DFT results

beta-AgVO3 (space group Cm) by r2SCAN -> compression modulus 89 GPa
ordered Cd$_{0.2}$Zn$_{0.8}$Se$_{0.8}$S$_{0.2}$ (space group Imm2, orthorhombic) by r2SCAN+rVV10 -> compression modulus 67 GPa
Cu$_{5}$S$_{4}$ (space group I$\bar{4}$2m, tetragonal) by r2SCAN -> compression modulus 90 GPa
AlBa$_{3}$ClS$_{4}$ (space group Pnma, orthorhombic) by r2SCAN -> compression modulus 44 GPa